| Formula | Space group | System | Functional | Remark | Result | experimental value |
|---|---|---|---|---|---|---|
| RbPbBi | P63mc | +1% biaxial strain in the (11-20) plane | N12 | - | elastic strain energy 0.641 meV/atom; average in-plane stress (tensile positive) 0.269 GPa | - |
| trigonal Ga2BNAs2 | P3m1 | - | PET-OMat-S (machine-learned potential) | without LO-TO splitting | highest phonon wavenumber at q = 0 (without LO–TO splitting) 834 1/cm | - |
| tetragonal Pt6CuSb | I4/mmm | - | r²SCAN | - | mean atomic volume 15.5 Å³/atom | - |
| rhombohedral TaTiCo3Cu | R3m | - | GGA-PBEsol | - | mean atomic volume 12.2 Å³/atom | - |
| C6H4BCl3N2Se | C2/m | at 1.5 GPa | PET-OMAD-S+D3(BJ) (machine-learned potential) | without LO-TO splitting | highest phonon wavenumber at q = 0 (without LO–TO splitting) 3174 1/cm | - |
| trigonal Ni2AgAl3 | P3m1 | - | HSE | - | mean atomic volume 14.0 Å³/atom | - |
| monoclinic Y5S6 | C2/m | - | GGA-PBEsol | - | mean atomic volume 21.9 Å³/atom | - |
| monoclinic La3AgO6 | P2/m | same cell size and shape as La3CuO6 | SevenNet-0+D3(BJ) (machine-learned potential) | - | Voigt–Reuss–Hill shear modulus 45.32 GPa; modulus of elasticity (Hill average) 120.3 GPa; νH 0.328; aggregate compressional wave velocity VP 5.021 km s⁻¹; S-wave velocity of the polycrystalline material 2.541 km s⁻¹; Debye temperature from elastic wave velocities 346.3 K | - |
| MgCdO2 | Pmmn | - | r²SCAN | - | electron band mass 0.25 m_0 | - |
| KNaTl2Cl8 | I-4 | -2% uniaxial strain along [100] | DD-r2SCANH | - | calculated direct band gap 4.817 eV | - |
| cubic lanthanum hexaboride | Pm-3m | - | GGA-PBEsol | - | density 4.803 g/cc; average nearest-neighbor distance 1.847 Å; lattice parameter a 4.130 Å; mean bond length between the La site and its 24 nearest neighbours 3.035 Å | density = 4.76 g/cm³ (cubic, 298 K), a = 4.15 Å (D2_1 (CaB6 type)) |
| monoclinic Ti3Ta2N4 | C2/m | under an applied pressure of 4 GPa | r²SCAN | - | mean atomic volume 10.7 Å³/atom | - |
| Ru2Co2Cu | I4mm | - | r²SCAN | doubtful | mean atomic volume 12.2 Å³/atom | - |
| hexagonal Sc3CoIn | P6_3/mmc | - | MS2 | doubtful: it includes the strain energy of another functional's geometry | formation energy per atom -0.31 eV/atom | - |
| monoclinic TeAsBr | C2/m | same cell size and shape as TeAsI | B1WC | - | calculated direct band gap 1.554 eV | - |
| monoclinic KLiCd3O4 | Cm | - | HSE | - | density 5.384 g/cc; average nearest-neighbor distance 2.162 Å; lattice parameter a 11.89 Å; lattice constant b 3.627 Å; c 8.666 Å; β (conventional cell) 132.4 ° | - |
| TaNbPt8 | Cmmm | - | HSE | - | formation energy per atom -0.42 eV/atom | - |
| monoclinic Cr3FeCo4 | P2/m | - | SG4 | doubtful: it includes the strain energy of another functional's geometry | ΔE relative to the Fmm2 configuration 6.483 meV/atom | - |
| In2Al2B3N7 | Imm2 | - | SevenNet-0 (machine-learned potential) | - | mean atomic volume 9.6 Å³/atom | - |
| orthorhombic Ag2SnTiTe4 | Fmm2 | - | r²SCAN | - | mean atomic volume 33.5 Å³/atom | - |
| tetragonal CsBe4As3 | P4/mmm | - | SevenNet-0 (machine-learned potential) | - | frequency of the lowest Γ-point optical mode (negative values denote imaginary frequencies) 49.91 1/cm | - |
| tetragonal Fe5Co3 | I4/mmm | - | MACE-MPA-0 (machine-learned potential) | - | Voigt–Reuss–Hill shear modulus 108.9 GPa; modulus of elasticity (Hill average) 279.6 GPa; C11 380.6 GPa; C12 99.43 GPa; C13 165.7 GPa; C33 312.8 GPa | - |
| tetragonal PtNiAl2 | P4/mmm | - | PBEsol+DMFT | - | maximum long-time d-shell magnetic moment in the paramagnetic phase 0.043 μB; largest instantaneous d-electron local moment 0.930 μB; ratio of the quasiparticle effective mass to the band mass 1.079 | - |
| rhombohedral ZrTeFI | R3m | same cell size and shape as ZrTeHI | r2SCAN+D3(BJ) | - | calculated direct band gap 0.358 eV | - |
| tetragonal Zr2ScFe2Cu | I4mm | - | r²SCAN | - | mean atomic volume 16.1 Å³/atom | - |
| triclinic C7H5Br2NO2 | P-1 | under an applied pressure of 3 GPa | HSE06+D3(BJ) | - | calculated direct band gap 3.744 eV; direction-averaged hole mass mh (harmonic mean) 2.253 m_0 | - |
| cristobalite-type germanium dioxide | P4_12_12 | - | r²SCAN | - | calculated direct band gap 4.198 eV | GeO2 (rutile, P42/mnm): band gap = 4.68 eV |
| Ta4RhFe3 | P4/mmm | - | r2SCAN+rVV10 | - | DOS near EF (about ±0.2 eV) 0.781 states/eV per atom; spin polarization near the Fermi level 37.88 %; highest spin magnetic moment among all atomic sites 1.890 μB | - |
| tetrataenite (NiFe) | - | shear strain of +3.38% between the [001] and [100] directions | HSE | - | DOS near EF (about ±0.2 eV) 0.370 states/eV per atom; spin polarization near the Fermi level -49.05 %; highest spin magnetic moment among all atomic sites 3.038 μB | unstrained Fe0.5Ni0.5 (alloy, Fm-3m): ordered moment = 2.6 μB (for Fe, neutron diffraction and magnetometry) |
| cubic Ti4Nb4Ta4CoCu3 | P-43m | - | r²SCAN | - | formation energy per atom 0.11 eV/atom | - |
| hexagonal ZrCoSi | P6_3mc | - | PET-OMat-S (machine-learned potential) | without LO-TO splitting | highest phonon wavenumber at q = 0 (without LO–TO splitting) 360 1/cm | - |
| monoclinic ordered Sn0.5Ge0.5 | C2/m | biaxially strained by -1.2% in the (010) plane | r²SCAN | - | DOS near EF (about ±0.2 eV) 0.390 states/eV per atom | - |